{"formula": "Mg₂ZrIr₃", "sg": "#65", "xc": "DFT-r2SCAN", "real part of the dielectric function at 633 nm": -3.5, "Im(ε) at 633 nm": 19}
{"formula": "La₂Rh₃GeSi₄", "sg": "#115", "xc": "DFT-r2SCAN", "occupation n_5d per La atom": 2.2, "La 5d-band center vs. EF (occupied states) [eV]": -2.75, "occupation n_4f per La atom": 0.2, "La 4f-band center vs. EF (occupied states) [eV]": -1.93, "occupation n_4d per Rh atom": 8.4, "Rh 4d-band center vs. EF (occupied states) [eV]": -2.81}
{"formula": "LuScIn", "sg": "P63/mmc", "xc": "DFT-r2SCAN", "CIELAB lightness L*": 76, "CIELAB a*": 1, "b*": 7, "CIELAB chroma C*": 7}
{"formula": "SrPt₃Ge", "sg": "#63", "xc": "DFT-r2SCAN", "interband part of Im ε(ω) at a photon energy of 0.5 eV": 36, "interband part of Im ε(ω) at a photon energy of 0.75 eV": 37, "interband part of Im ε(ω) at a photon energy of 1 eV": 37, "interband part of Im ε(ω) at a photon energy of 1.25 eV": 43, "interband part of Im ε(ω) at a photon energy of 1.5 eV": 30, "interband part of Im ε(ω) at a photon energy of 2 eV": 18}
{"formula": "Cs₂RbK₃Br₆", "sg": "#12", "xc": "r2SCAN+rVV10", "avg. Bader charge (Cs) [e]": 0.82, "avg. Bader charge (Rb) [e]": 0.84, "avg. Bader charge (K) [e]": 0.84, "avg. Bader charge (Br) [e]": -0.84}
{"formula": "AgNb(AsO₄)₂", "sg": "#164", "xc": "DFT-r2SCAN", "mh (∥ ab) [m_e]": 3.7, "hole effective mass along the c axis [m_e]": 11}
{"formula": "KLiOsBr₆", "sg": "#163", "xc": "r2SCAN+rVV10", "heat of formation [eV/atom]": -0.91}
{"formula": "La3CoGa3Ge2", "sg": "P-62m", "xc": "DFT-r2SCAN", "5d-projected local density of states at the Fermi level per eV per lanthanum atom": 0.55, "4f-projected local density of states at the Fermi level per eV per lanthanum atom": 0.046, "3d-projected local density of states at the Fermi level per eV per cobalt atom": 0.60, "4s-projected local density of states at the Fermi level per eV per gallium atom": 0.028, "4p-projected local density of states at the Fermi level per eV per gallium atom": 0.19, "4s-projected local density of states at the Fermi level per eV per germanium atom": 0.014}
{"formula": "CaLaNi₂Ge₄", "sg": "#38", "xc": "DFT-r2SCAN", "calcium electric field gradient (Vzz) [×10²¹ V/m²]": 0.77, "Ca quadrupolar asymmetry parameter ηQ": 0.67, "unsigned quadrupole coupling constant (QCC) of Ca [MHz]": 0.759, "highest ν_NQR(Ca) [MHz]": 0.155, "lanthanum electric field gradient (Vzz) [×10²¹ V/m²]": 4.69, "La quadrupolar asymmetry parameter ηQ": 0.95}
{"formula": "ilmenite-type MnSnO3", "sg": "R-3", "xc": "r2SCAN+U", "energy separation to the next valence band of the same spin [eV]": 0.00}
{"formula": "C₉H₁₃ClN₂O₅", "sg": "#2", "xc": "r2SCAN+rVV10", "energy above the convex hull [meV atom⁻¹]": 461, "cohesive energy Ec [eV/atom]": 4.38, "calculated density [g/cm3]": 1.62}
{"formula": "ZrCoIrSn", "sg": "#216", "xc": "DFT-r2SCAN", "avg. Bader charge (Zr) [e]": 1.62, "avg. Bader charge (Co) [e]": -0.15, "avg. Bader charge (Ir) [e]": -1.76, "avg. Bader charge (Sn) [e]": 0.29}
{"formula": "BiPdO₃", "sg": "#11", "xc": "r2SCAN shifted to the HSE06 gap", "theoretical absorption onset relative to the band gap [eV]": 0.17, "lowest photon energy with direct absorption coefficient α_dir ≥ 10 μm⁻¹ [eV]": 2.16, "optical absorption coefficient for vertical transitions at a wavelength of 589 nm [per μm]": 7.6, "ideal PCE at 0.5 μm absorber thickness (direct transitions only) [%]": 27.5}
{"formula": "CsRb2AuO", "sg": "P4/mmm", "xc": "r2SCAN+rVV10", "CIELAB lightness L*": 42, "CIELAB a*": -1, "b*": -3, "CIELAB chroma C*": 3}
{"formula": "YPtCuGa₂", "sg": "#129", "xc": "DFT-r2SCAN", "CIELAB lightness L*": 81, "CIELAB a*": -1, "b*": 16, "CIELAB chroma C*": 16}
{"formula": "C₁₂H₂₄MnN₆O₈", "sg": "#2", "xc": "DFT-HSE06", "theoretical smallest direct band-gap energy Eg,dir [eV]": 3.23}